First-principles data

At the LAK on r2SCAN geometries level, a Ga atom (neighbours O at 1.81, 1.81 and 1.83 Å; nearest metal Ga at 2.76 Å; 2.3 Å from the defect) at an O vacancy (charge +1; the missing O was bonded to 4 Ga; nearest metals Ga at 1.9 Å, Ga at 2.3 Å, Ga at 2.3 Å, Ga at 2.4 Å and Ga at 3.2 Å) in amorphous In-Ga oxide (In:Ga = 1:2) (remark: a learned potential made the glass; this form is never the stable one in HSE06) shows a s-projected atomic spin population (PAW sphere) of 0.005 electrons, a p-orbital spin population in the atom's PAW sphere of 0.033 electrons and a local d spin magnetization in the PAW sphere of 0.022 electrons.

At the optB88-vdW//rev-vdW-DF2 level, the reaction Ir(C2H4)2Cp(g) + 5/2 H2(g) → Ir(s) + 9/2 C2H4(g) (remark: this method missed its lab check, putting depositions too far uphill) shows an E_elec(products) − E_elec(reactants) of -0.33 eV, a reaction free energy ΔG(T = 200 °C, pi = 1 bar for each gas) of -1.30 eV, a reaction free energy ΔG(T = 300 °C, pi = 1 bar for each gas) of -1.55 eV and a reaction free energy ΔG(T = 400 °C, pi = 1 bar for each gas) of -1.79 eV.

According to RPA@PBEsol//r2SCAN+rVV10, PH3 on the bare tungsten (110) surface (molecularly adsorbed at 0.88 per nm²) (remark: not checked against measurements; at best metastable, as a reacted form is lower in r2SCAN+rVV10) has an adsorption energy (negative if bound) of -1.33 eV.

According to r2SCAN-D4//ωB97X-D3(BJ), the HfCl(NH2)2⁺ + NH2⁻ channel in the electron-impact ion-pair dissociation of gas-phase HfCl(NH2)3 (remark: not checked against measurements) has a minimum energy thermochemically required for the reaction at 0 K of 10.35 eV.

At the r²SCAN level, an In atom (bonded to 6 O at 2.05 to 2.54 Å) in non-crystalline In-Ga oxide of metal composition In:Ga = 1:1 (quenched structure 1, no defects) (remark: such values missed their lab check, which had only other elements; a learned potential made the glass) shows a nuclear quadrupole interaction constant C_Q(¹¹⁵In) of 291 MHz and an asymmetry parameter of the nuclear quadrupole interaction of 0.39.

At the LAK ΔSCF on r2SCAN geometries level, a Ga atom (neighbours O at 1.80, 1.85 and 1.90 Å; H at 1.60 Å; nearest metal In at 2.95 Å; 1.6 Å from the defect) at an O vacancy holding one H (charge -1; as H on metal; the missing O was bonded to 2 In and 1 Ga; nearest metals Ga at 2.1 Å, Ga at 2.3 Å, In at 2.6 Å, In at 2.8 Å and In at 3.5 Å) in amorphous-phase InGaZnO4 (remark: not checked against measurements; a learned potential made the glass; it may ionize in a larger cell; metals trap two of the electrons, and in HSE06 such forms are almost never as stable as charge +1; without the cell's charged background, about 0.2 eV higher per unit of positive charge) shows an EB(Ga 2p) − ⟨EB(Ga 2p, defect-free film)⟩ of -0.21 eV.

According to r2SCAN+rVV10, clean anatase TiO2(101) with adsorbed Cr(CO)6 (molecularly adsorbed at 0.86 per nm²) has a net Bader charge of the adsorbate of 0.01 e and a vacuum level shift ΔE_vac due to adsorption of -0.57 eV.

At the transition-state theory on HSE06-D3(BJ)//r2SCAN+rVV10 level, Si3H8 adsorbed on a-SiO2 with an OH site density of 4.1 sites/nm² (slab cell with a surface area of 1.45 nm²) (remark: not checked against measurements; one patch of a glass that a learned potential made; the slab has a lower form) shows an Arrhenius activation energy Ea,des for desorption of the intact molecule, T = 250 °C of 0.73 eV, a log10 of the rate coefficient for molecular desorption in s⁻¹ at 150 °C of 8.4, a log10 of the rate coefficient for molecular desorption in s⁻¹ at 250 °C of 10.1, a log10 of the rate coefficient for molecular desorption in s⁻¹ at 350 °C of 11.2 and a log10 of the rate coefficient for molecular desorption in s⁻¹ at 450 °C of 12.0.

At the optB88-vdW//rev-vdW-DF2 level, MoCl4 (molybdenum(IV) chloride) (No. 162) (remark: not checked against measurements; has imaginary modes; open d shells are described poorly without a U) shows a ΔfH at T = 298 K, harmonic, referenced to Mo(s) + Cl2(g) at p(Cl2) = 1 bar of -1.058 eV per atom.

According to HSE06 + transition-state theory with r2SCAN prefactors, an O vacancy in amorphous In-Zn oxide (In:Zn = 5:1) (174-atom sample no. 2) (remark: a learned potential made the glass; not checked against measurements) has a log10 of the defect diffusion coefficient in cm²/s at 100 °C, with the Fermi level at the CBM and trapping at charge 0 of -15.2, a log10 of the defect diffusion coefficient in cm²/s at 200 °C, with the Fermi level at the CBM and trapping at charge 0 of -12.6, a log10 of the defect diffusion coefficient in cm²/s at 300 °C, with the Fermi level at the CBM and trapping at charge 0 of -10.9 and a log10 of the defect diffusion coefficient in cm²/s at 400 °C, with the Fermi level at the CBM and trapping at charge 0 of -9.8.

At the rev-vdW-DF2 with HSE06 band edges level, Bi on Sn's site in Zn2SnO4 (P4122) (with the pure elements as reservoirs) (remark: not checked against measurements) shows a ΔHf (EF = E_VBM + Eg/2) of 2.33 eV and a most stable charge state with the Fermi level at midgap of 1 e.

At the CCSD(T)//ωB97X-D3(BJ) level, the gas-phase dissociative ionization e⁻ + WMe3 → WMe2 + CH3⁺ + 2 e⁻ (remark: not checked against measurements) shows a minimum energy thermochemically required for the reaction at 0 K of 12.75 eV.

At the HSE06 on r2SCAN geometries level, an In atom (bonded to 6 O at 2.14 to 2.24 Å) in amorphous multicomponent oxide with In, Ga and Zn cations in a mole ratio of 3:1:2 (quenched structure 2, no defects) (remark: such values missed their lab check, which had only other elements; a learned potential made the glass) shows a nuclear quadrupole interaction constant C_Q(¹¹⁵In) of 145 MHz.

At the transition-state theory on optB88-vdW//r2SCAN+rVV10 level, bis(ethylcyclopentadienyl)ruthenium adsorbed on a full inhibitor layer of butanethiol (bound by BuSH → C4H9S* + ½ H2; 6.1 per nm²), less one molecule per cell, on bare Cu(111) slab (slab cell with a surface area of 1.48 nm²) (remark: not checked against measurements; with estimated vibrations) shows an Arrhenius activation energy Ea,des for desorption of the intact molecule, T = 250 °C of 0.92 eV, a log10 of the rate coefficient for molecular desorption in s⁻¹ at 150 °C of 7.3, a log10 of the rate coefficient for molecular desorption in s⁻¹ at 250 °C of 9.4 and a log10 of the rate coefficient for molecular desorption in s⁻¹ at 350 °C of 10.8.

At the HSE06 level, Pt on Al's site in wurtzite AlN (P63mc) (in its lowest form at each charge) (remark: not checked against measurements) shows a defect relaxation volume for q = 0 of 7.6 Å³, a biaxial strain coefficient of the formation energy, (001) plane, tensile strain positive, charge state q = 0 of -119 meV/% and a dE_f/dε (uniaxial stress ∥ [100], tensile ε > 0, q = 0) of -42 meV/%.

At the optB88-vdW//rev-vdW-DF2 level, atomic O adsorbed on Al-terminated RuAl(100) precovered with 14.0 O per nm² (lateral cell area: 1.07 nm²) (remark: the same calculation in rev-vdW-DF2 missed its lab check on clean surfaces; the surface itself rearranges; the layer rearranges into a lower form than its reference; may include a further rebuilding of the surface) shows a ΔEf [H2O(g)/H2(g) reference] of -1.77 eV and an E_ads − E_ads(clean surface), positive if weaker of -0.47 eV.